formula & symmetry & system & theory & electronic density of states near the Fermi level (within about 0.4 eV) [states/eV per atom] \\
\hline
Lu$_5$Tl$_3$ & #193 & - & r2SCAN & 0.848 \\
CaGa$_2$Ru & #166 & neutral calcium monovacancy (V$_{\mathrm{Ca}}$), 32 atoms per supercell & r2SCAN & 0.499 \\